DFT results

[r²SCAN] WS₂, S PKA, 2H polytype, bonded to 3 W, 168-atom cell at 0 K, at r2SCAN+rVV10's lattice, kicked about 3° off [11-20], 47° from pointing at a bonded neighbour, on a line that passes 0.2 Å from the S atom 3.2 Å ahead, one trajectory after a recoil of 24.8 eV (remark: not checked against measurements): maximum potential energy along the trajectory relative to the perfect crystal = 20.45 eV
[r2SCAN+rVV10] Si₀.₅Ge₀.₅(100)-(2×1), with one Cl on each dimer atom, etch step Cl(g) → Cl (on its neighbour Si), with none of the surface's bonds parted (the first reaction of Cl• near the Si-Si back bond of (*Ge)(*GeCl)(*Si)SiCl), 1.22 nm² cell (remark: this method missed its lab check on barriers; another bond may react more easily; its electronic state is in doubt; one random arrangement of the alloy; semilocal DFT tends to lower or remove radicals' barriers; the etchant has already bound at the start; the saddle may be that of another motion): Ea from the initial state of the path = 0.05 eV
[r2SCAN+rVV10//rev-vdW-DF2] reaction AlH3(N(CH3)3)* → AlH3* + N(CH3)3* on Al-terminated Al3Ti(110) precovered with 6.4 I per nm², 1.4 nm² cell (remark: the same calculation in rev-vdW-DF2 missed its lab check on clean surfaces' barriers; the layer has a lower arrangement that the search missed; only an estimate, as no saddle converged; it binds differently on the clean surface): difference in gas-referenced transition-state energy between the covered and clean surfaces (covered − clean) = 0.66 eV
[rev-vdW-DF2//r2SCAN+rVV10] fluorinated wurtzite ZnO(10-10), with 11.9 F per nm², ligand transfer F* + BCl3 → Cl* + BFCl2, which hands Cl to a top Zn atom (originally bonded to 4 F and 1 O), 1.34 nm² cell (remark: not checked against measurements; the surface is metastable, as it has a lower form): energy of the most stable bound state found, relative to the separated reactants = -1.75 eV, reaction energy from the most strongly bound state found to the separated products = 0.67 eV